Simulation summary

Within PBEsol on r2SCAN geometries, Mo migration by the vacancy mechanism in Ru (space group P63/mmc) (on Ru's site, paired with a vacancy of Ru) (remark: the same calculation in r2SCAN missed its lab check on differences between solutes) is found to have an intrinsic diffusion activation energy (equilibrium vacancies) of 5.43 eV and a diffusion activation energy at constant vacancy concentration of 2.38 eV.
Within LAK on r2SCAN geometries, an O atom (bonded to 1 In, 1 Ga and 1 Zn; 3.66 Å from the defect) at an O vacancy (charge 0; the missing O was bonded to 1 Ga and 2 Zn; nearest metals Ga at 1.4 Å, Zn at 1.8 Å, Ga at 2.9 Å, Zn at 3.1 Å and Ga at 3.8 Å) in low-density non-crystalline InGaZnO4 (mass density 5.53 g/cm³) (remark: such values missed their lab check; a learned potential made the glass) is found to have a C_Q (e²qQ/h) of ¹⁷O of 3.72 MHz.
An O atom (neighbours Ga at 1.98 Å (which has 5 O), In at 2.11 Å (5 O), In at 2.31 Å (5 O), In at 2.33 Å (4 O); 2.78 Å from the defect) at an O vacancy (charge +1; the missing O was bonded to 2 In and 1 Ga; nearest metals In at 2.0 Å, In at 3.0 Å, Ga at 3.1 Å, Ga at 3.2 Å and Ga at 3.3 Å) in amorphous In-Ga oxide (In:Ga = 1:1) was studied in HSE06 on r2SCAN geometries (remark: a learned potential made the glass; this form is never the stable one in HSE06), where its spin-up minus spin-down s-electron count in the atomic PAW sphere equals 0.009 electrons and its p contribution to the atom's net spin in its projector augmented-wave (PAW) sphere equals 0.053 electrons.
the gas-phase dissociation IrCp(CO)(SMe2) → IrCp(SMe2) + CO was studied in r2SCAN-D4//ωB97X-D3(BJ) (remark: not checked against measurements; a ground state's spin is unsure), where its 0 K bond dissociation energy equals 3.18 eV.
Within ωB97M-V//ωB97X-D3(BJ), the dissociative (e,2e) reaction of gas-phase SiHF2I leading to neutral SiHFI and the F⁺ ion (remark: not checked against measurements) is found to have a thermochemical threshold Eth(0 K) of 24.11 eV.
single Ni atom on freestanding 1H-WS2 monolayer with two adjacent S column vacancies (four S atoms missing) was studied in RPBE on r2SCAN+rVV10 geometries (remark: not checked against measurements), where its barrier to cross the sheet from its landing position equals 2.29 eV.
the gas-phase dissociation MoO2Cl(OMe) → MoO2Cl + OCH3 was studied in ωB97M-V//ωB97X-D3(BJ) (remark: not checked against measurements), where its 0 K bond dissociation energy equals 4.04 eV.
a single Ir adatom at an A-type step on Ir(111) with 50% Sn in the edge row, at every other site was studied in transition-state theory on RPBE with r2SCAN+rVV10's prefactor (remark: the same calculation in r2SCAN+rVV10 missed its lab check on barriers; the adatom is metastable, as it's lower once it enters or rearranges the surface; the added element's arrangement is assumed), where its rate constant k(25 °C) per path for descent of the step by hopping equals 0.0068 s⁻¹, its rate constant k(100 °C) per path for descent of the step by hopping equals 6.0 s⁻¹, its rate constant k(250 °C) per path for descent of the step by hopping equals 14000 s⁻¹ and its rate constant k(400 °C) per path for descent of the step by hopping equals 990000 s⁻¹.
The reaction O-H* + AlMe3 → O-AlMe2* + CH4 (first ligand exchange) on hydroxylated anatase-phase TiO2 (001), terminal OH site density 4.7 per nm² (1.28 nm² cell) was studied in r2SCAN+rVV10, where its ZPE shift of the forward reaction barrier, from the adsorbed state equals -0.10 eV, its change in the transition-state energy on including ZPE, versus separated reactants equals -0.02 eV and its ZPE contribution to the adsorption energy of the precursor state before reaction equals 0.08 eV.
Within HSE06-D3(BJ)//r2SCAN+rVV10, the etch step (*NH)2(*O)Si(OH) + HF(g) → (*NH)2SiF(OH) + *OH (HF breaking the Si-O back bond, with a neighbouring group of the surface as the proton's relay) on amorphous Si2N2O with 1.7 NH2, 3.4 OH and 3.4 NH per nm² (at the Si that starts bonded to O at 1.62, O at 1.66, N at 1.70 and N at 1.73 Å, whose 1.66 Å bond breaks, 1.18 nm² cell) (remark: not checked against measurements; one patch of a glass that a learned potential made; one site of one small amorphous model; the surface is metastable, as it has a lower form) is found to have a reactant adsorption energy (negative if bound) of -0.47 eV and a reaction energy ΔE at the best site identified (product minus isolated reactants) of -0.71 eV.
Within transition-state theory on optB88-vdW//r2SCAN+rVV10, the reaction [C2H4S2]H* + MoO2Cl2 → [C2H4S2]MoO2Cl* + HCl at a full inhibitor layer of 1,2-ethanedithiol (bound by ethanedithiol + NH2* → C2H5S2* + NH3; 3.4 per nm²) on amorphous Si3N4 with 4.3 NH2 and 4.3 NH per nm² (1.16 nm² cell, gas at 10 Pa) (remark: not checked against measurements; its edge-sharing tetrahedra may be unusually reactive; one patch of a glass that a learned potential made; the reference layer relaxed to a lower form; the slab has a lower form; with estimated vibrations) is found to have a log10 of the net rate per site in s⁻¹ at 250 °C, ignoring competing reactions of -2.6, a log10 of the net rate per site in s⁻¹ at 400 °C, ignoring competing reactions of -2.2 and a log10 of the net rate per site in s⁻¹ at 550 °C, ignoring competing reactions of -1.9.
the gas-phase insertion Al(CH3CH(CH3)O)(CH3)2 + SiH2 → Al(CH3CH(CH3)O)(SiH2CH3)(CH3) was studied in CCSD(T)//ωB97X-D3(BJ), where its reaction enthalpy ΔHr (298 K) equals -216.9 kJ/mol.
The reaction Si-O + H2 → Si-H + H-O of one molecule with one Si-O bond in vitreous SiO2 (at one 1.65 Å bond picked for a low transition state, with the attacked Si bonded to 4 O, and the leaving O to 2 Si at an angle of 157° to the bond) was studied in r2SCAN+rVV10 (remark: not checked against measurements; a learned potential made the glass), where its initial-state energy (molecule next to the bond) referenced to the free gas and the bare glass equals 0.08 eV.
fcc La (space group #225) (r2SCAN structure) was studied in HSE06 + Boltzmann transport with a constant relaxation time (remark: the same calculation in r2SCAN missed its lab check on Hall coefficients for a constant mean free path; the structure isn't fully relaxed; the lattice has imaginary phonons at 295 K in one or more functionals), where its normal Hall coefficient at 295 K (low field, negative for n-type conduction) equals 0.182 ×10⁻¹⁰ m³/C.
Within harmonic transition-state theory on optB88-vdW//rev-vdW-DF2, CH3NCH2CHN(CH2)CH3(ads) → CH3N(CH2)CHCHNCH3(ads) + H(ads) on CoSi(100) with mixed Co/Si termination (remark: the same calculation in rev-vdW-DF2 missed its lab check on barriers) is found to have a log10 of the forward rate constant in s⁻¹ at 200 °C of 3.2, a log10 of the forward rate constant in s⁻¹ at 300 °C of 5.0, a log10 of the forward rate constant in s⁻¹ at 400 °C of 6.3 and a log10 of the backward rate constant in site⁻¹ s⁻¹ at 300 °C and unit coverages of 3.2.
Within HSE06 + Boltzmann transport with a constant relaxation time, Ni2YP2 (space group #139) (r2SCAN structure) (remark: the same calculation in r2SCAN missed its lab check on Hall coefficients for a constant mean free path) is found to have an ordinary RH (B ∥ a, B → 0, 295 K) of 1.27 ×10⁻¹⁰ m³/C, an ordinary Hall coefficient R0 in the low-field limit (T = 295 K, H ∥ c, negative for electrons) of 1.47 ×10⁻¹⁰ m³/C and an orientation-averaged normal Hall coefficient at 295 K (low field, negative for n-type conduction) of 1.34 ×10⁻¹⁰ m³/C.
Butyl(dimethylamino)dimethylsilane adsorbed on amorphous Al2O3 surface bearing 7.2 OH groups per nm² (2.22 nm² cell) was studied in transition-state theory on rev-vdW-DF2//r2SCAN+rVV10 (remark: not checked against measurements; one patch of a glass that a learned potential made; the slab has a lower form), where its Arrhenius Ea for molecular desorption at 250 °C equals 1.09 eV, its base-10 logarithm of the rate constant for desorption of the intact molecule in s⁻¹ at 150 °C equals 8.0, its base-10 logarithm of the rate constant for desorption of the intact molecule in s⁻¹ at 250 °C equals 10.5 and its base-10 logarithm of the rate constant for desorption of the intact molecule in s⁻¹ at 350 °C equals 12.1.
Zr on Ga's site at the antiphase boundary on (110) in GaP (space group F-43m) (after sliding sideways from the ideal structure, charge +1) was studied in PBEsol on rescaled r2SCAN geometries (VASP) (remark: not checked against measurements; the reference site may not be converged), where its ΔE_seg (site adjacent to the fault plane, nearest position, negative = segregation favored) equals 0.341 eV and its segregation energy at the lowest-energy site near the fault (negative = bound) equals -0.128 eV.
Within binary-encounter-Bethe (BEB) theory on Hartree-Fock orbitals with an ωB97M-V threshold, gaseous CClBrI2 (name: bromochlorodiiodomethane) (remark: not checked against measurements) is found to have a σ_ion (total, electron impact, 10 eV) of 0.147 Å², a σ_ion (total, electron impact, 12 eV) of 1.38 Å², a σ_ion (total, electron impact, 15 eV) of 4.42 Å², a σ_ion (total, electron impact, 20 eV) of 9.03 Å², a σ_ion (total, electron impact, 30 eV) of 14.6 Å² and a σ_ion (total, electron impact, 50 eV) of 18.2 Å².
the third intermediate in the aqueous cleavage of the Ge-O bond of GeF3-OSiH3 (a cluster model of SiGe's oxide) by OH⁻ (3 further explicit waters, etchant at 1 mol/L, associative path; at this point: adduct) was studied in B3LYP-D4/C-PCM, where its internuclear distance of the scissile Ge–O bond to the leaving group equals 2.082 Å.
the gas-phase reaction AlBr3(NCMe) → AlBr3 + MeCN (NCMe: acetonitrile) was studied in a collision-limit estimate on CCSD(T)//PBE0-D3(BJ) (remark: not checked against measurements), where its log₁₀ of the upper-bound high-pressure-limit rate coefficient in s⁻¹ at 200 °C equals 5.2, its log₁₀ of the upper-bound high-pressure-limit rate coefficient in s⁻¹ at 300 °C equals 7.4 and its log₁₀ of the upper-bound high-pressure-limit rate coefficient in s⁻¹ at 400 °C equals 8.9.
A potassium substitutional on gallium (K_Ga) in GaN (net spin 1 μB at charge +1 and 2 μB at charge 0) was studied in r2SCAN (remark: the spin is unsure; may be a broken-symmetry spin state; such values missed their lab check), where its FWHM at 0 K of the luminescence from electron capture by a centre of charge +1 equals 0.28 eV.
Within r2SCAN, TaN(001)/m-HfO2(001)/TaN(001) stack with an interstitial H (3.3 Å inside the electrode from interface 1, 7.5×10¹³ per cm²) (remark: one site in one model; unstable Bader basins) is found to have a charge state of the H atom by Bader charge partitioning of -0.53 e.
An O atom (bonded to 3 Hf at 2.04 to 2.11 Å; 4.2 Å from the defect's centre; 1.6 Å into the amorphous HfO2 from the interface) at interstitial H (charge +1; 4.6 Å into the amorphous HfO2 from the interface) in a stack of a-HfO2/a-SiO2 stack was studied in HSE06 (remark: one small model of the interface), where its net charge on O from ground-state IAO population analysis equals -0.76 e.